Simulation summary

Q: What does r2SCAN give for LaC8 [P6/mmm]?
A: The density ρ is 3.85 g/cc, the energy above the lowest-energy combination of other phases is 46 meV per atom, the atomisation energy per atom is 7.28 eV/atom and the density of states at the Fermi level is 0.16 per eV per atom.

Task: estimate the r²SCAN+rVV10, for the best-conducting or the mean polarisation result for BaMg2PbSn [P4/nmm] (wavelength: 633, thickness: 10) (remark: above a zero of ε1 at 1.41 eV that is too damped to count).
Answer: lowest plasmon energy for the most conductive or the average polarisation 11.06 eV

Task: estimate the r²SCAN+rVV10 result for arsenic trioxide [Pc].
Answer: formation enthalpy -1.29 eV/atom
Experimentally, As2O3 (phase not stated) has a formation enthalpy of -157 kcal/mol (298 K).

Q: What does r2SCAN give for LuSe2S [Cmcm]?
A: The formation enthalpy is -1.36 eV/atom.

Q: What does an optimally tuned hybrid with spin-orbit coupling give for RbN3 [Cmcm]?
A: The computed energy band gap is 7.63 eV.

Task: estimate the HSE06 result for BaH(BH4) [P63mc].
Answer: computed minimum direct energy gap 4.11 eV

Task: estimate the rev-vdW-DF2 result for GeF2 [P-3m1].
Answer: density ρ 3.97 g/cc
Measurements on GeF2 (orthorhombic, P212121) find a density of 3.64 g/cm³ (298 K).

Task: estimate the r²SCAN, of the electrons alone, at long wavelengths result for KNa2Nb3O9 [P3c1].
Answer: optical anisotropy Δn 0.076 and refractive index 2.213

Task: estimate the r2SCAN result for Mg2BiBr [R-3m].
Answer: formation enthalpy -0.72 eV/atom

Task: estimate the r2SCAN result for CaAu [Cmcm].
Answer: formation enthalpy -0.85 eV/atom

Q: What does PBEsol give for KPt3Al2 [P6/mmm]?
A: The electrical resistivity of a square nanowire 8 nm wide at room temperature is 8.8 uOhm cm.

Task: estimate the HSE06 result for thallium chlorate [R3m].
Answer: computed minimum direct energy gap 5.66 eV